First-principles data

Task: estimate the r2SCAN result for GaGe₂ (I4₁/amd).
Answer: density of Ge p states at the Fermi level 0.203 per eV per atom of any kind

Q: What does r2SCAN give for IrGe₂ (Fm-3m)?
A: The density of Ge p states at the Fermi level is 0.200 per eV per atom of any kind.